Calculated properties

At the DFT (r2SCAN) level, the Al_Cu–Ti_Cu defect pair in cubic Cu (#225) (separated by 2.72 Å, their lattice sites by 2.53 Å, 4 host atoms adjacent to both, 108-site supercell) shows a change in the relaxation volume on pairing of 0.6 Å³, a largest displacement of a host atom of 0.08 Å, a Bader charge of Al of 1.58 e, a shortest Al-Cu distance of 2.47 Å, a displacement of Al off the lattice site of 0.10 Å and a Bader charge of Ti of 1.34 e. At the HSE06 on r2SCAN geometries level, slip by 1/3[-12-10] on the (10-10) plane in hexagonal CdS (#186) (cut through the narrow interlayer gap, 1.20 Å wide) (remark: not checked against measurements) shows a unstable stacking fault energy (also relaxed sideways) of 853 mJ/m². At the RPBE//r2SCAN+rVV10 level, the reaction AsH3(g) → AsH2* + H* (dissociative adsorption; AsH2 goes to the Ge adatom and H to the Ge rest atom) at an adatom and the nearest rest atom (bare Ge and bare Ge) on bare Ge(111)-(2×2) surface with adatoms (surface cell area 1.66 nm²) (remark: r2SCAN+rVV10 missed its lab check on barriers) shows an activation barrier (from the adsorbed state) of 0.42 eV, a transition-state energy (relative to the separated reactants) of 0.55 eV, a reverse barrier of 1.17 eV and an overall barrier (largest rise from any state to a later one) of 0.55 eV. At the r2SCAN+rVV10 level, BF$_{3}$ on fluorinated monoclinic HfO$_{2}$(-111) with 18.3 F/nm² (molecular adsorption, coverage 0.76 nm⁻²) (remark: the surface is metastable, as it has a lower form; a bond of the surface opens) shows a deformation energy of the surface of 0.80 eV, a deformation energy of the adsorbate of 1.24 eV, an interaction energy of the deformed adsorbate and surface of -2.71 eV, a nonlocal dispersion term of the adsorption energy of -0.25 eV, a zero-point energy change on adsorption of 0.03 eV and a highest harmonic wavenumber of the adsorbate of 1412 cm-1. According to RPBE//rev-vdW-DF2, the CH(ads) layer on NiSi(010) (Ni/Si-term., b < a < c) (1.16 nm² surface supercell) (remark: not checked against measurements; the surface itself rearranges) has a mean formation energy per adsorbate (8.7 per nm², against CH4(g) and H2(g)) of 1.80 eV, a mean formation energy per adsorbate (10.4 per nm², against CH4(g) and H2(g)) of 1.96 eV and a mean formation energy per adsorbate (13.9 per nm², against CH4(g) and H2(g)) of 2.19 eV. According to r2SCAN+rVV10//rev-vdW-DF2, the reaction H2* + Br* → HBr* + H* on Mo(110) (remark: not checked against measurements) has a reaction energy (each species adsorbed separately) of 1.65 eV. At the PBEsol + Boltzmann transport level, thin melt-and-quench SiOCH overlayer on the (110) surface of CsCl-type RuAl (overlayer of 57 atoms/nm², configurational average (n = 2), 101 Å² surface supercell) (remark: the same calculation in r2SCAN missed its lab check on pure metals; a learned potential made the layer) shows a diffuseness 1 - p of electron scattering (share of drift momentum lost, 0 if specular) of 0.664, an added resistivity times thickness per surface of a thick film (averaged over current directions) of 7.22 μΩ cm nm, an added resistivity times thickness per surface of a thick film (current along [001]) of 3.52 μΩ cm nm and an added resistivity times thickness per surface of a thick film (current along [1-10]) of 10.92 μΩ cm nm. At the r2SCAN with a full core hole level, an O atom (of a hydroxyl; neighbours Zn at 2.03 Å (which has 4 O), Zn at 2.09 Å (4 O), In at 2.15 Å (5 O); H at 0.980 Å; 0.98 Å from the defect) at interstitial H (charge +1; as a hydroxyl; nearest metals Zn at 2.4 Å, In at 2.5 Å, Zn at 2.8 Å, Zn at 2.9 Å and Ga at 3.2 Å) in InGaZnO$_{4}$ (amorphous, low density, 4.75 g/cm³) (1 eV broadening, energies calibrated against the measured ZnO peak) (remark: not checked against measurements; a learned potential made the glass; includes a lasting rearrangement of the glass) shows a peak cross-section of the O K-edge absorption (1st of 2 peaks) of 0.96 Mb and a peak cross-section of the O K-edge absorption (2nd of 2 peaks) of 1.35 Mb. According to HSE06 (partly with r2SCAN force constants) + T-matrix and Boltzmann transport, a $\mathrm{Ar_{i}}$ center in diamond cubic Si (defect charge q = 0, n$_{def}$ = 1 × 10^20 cm^-3, T = 300 K, RTA solution) (remark: the same calculation in r2SCAN missed its lab check) has a phonon frequency (below which 50% of the heat is carried) of 1.5 THz and a phonon mean free path (below which 50% of the heat is carried) of 2300 nm. At the DFT (r2SCAN) level, a $\mathrm{Zn_{Hf}}$ center in monoclinic HfO$_{4}$Zr (#4) (atomically ordered alloy) (remark: this charge state isn't settled) shows a distance from the Zn atom to its nearest neighbour, O (charge +1) of 1.97 Å and a displacement of the Zn atom from the lattice site (charge +1) of 0.42 Å. At the transition-state theory on rev-vdW-DF2//r2SCAN+rVV10 level, the reaction W(CO)6 → W(CO)5* + CO at a full inhibitor layer of (dimethylamino)trimethylsilane (bound by SiMe3(NMe2) + H* → SiC3H9* + C2H7N; 2.8 per nm²) on a-SiO$_{2}$ with an OH site density of 4.1 sites/nm² (in-plane cell area 1.45 nm², pressure of the gas 10 Pa) (remark: not checked against measurements; an unconfirmed saddle; one patch of a glass that a learned potential made; the slab has a lower form; with estimated vibrations) shows a Arrhenius activation energy of the reaction from the adsorbed state (250 °C) of 2.30 eV, a log10 of the rate constant of the reaction from the adsorbed state in s⁻¹ (250 °C) of -10.1, a log10 of the reverse rate constant in s⁻¹ (250 °C) of 8.2 and a log10 of the reaction probability per collision (250 °C) of -23.2. According to PBE0-D3(BJ)/SMD//B3LYP-D4 with no outer waters, the reaction [NbOF$_{3}$(H$_{2}$O)$_{2}$] + HF ⇌ [NbF$_{4}$(OH)(H$_{2}$O)] + H$_{2}$O in aqueous solution (remark: not checked against measurements, and ωB97M-V/SMD's mean absolute error on binding constants is 8.1 log units) has a log10 of the equilibrium constant at 25 °C of 2.1.